Calculated properties

Calculations on Ga6P3Sb2As (Cm) with PBEsol yield a formation energy of -0.25 eV per atom.
Calculations on LiCd2InTe4 (I-42m) with r²SCAN yield a formation energy of -0.68 eV per atom.
Calculations on Sb2AlP2As (P-3m1) with PET-OMAD-S (machine-learned potential) yield a formation energy of -0.03 eV per atom.
With HSE06, we obtain for Ta5Pt (Cmmm) a formation energy of -0.28 eV per atom.
Calculations on Sc2HfCu (P4/mmm) with HSE06 (remark: doubtful: it includes the strain energy of another functional's geometry) yield a formation energy of -0.09 eV per atom.
Calculations on Cs2CdZnF6 (Fm-3m) with PET-MAD-S 1.6 (machine-learned potential) yield a formation energy of -2.78 eV per atom.
Calculations on CaInAlGe2 (P3m1) with r2SCAN+SOC yield a formation energy of -0.39 eV per atom.
Calculations on Ti4AlSiC2 (P-6m2) with LDA (remark: doubtful: it includes the strain energy of another functional's geometry) yield a formation energy of -0.83 eV per atom.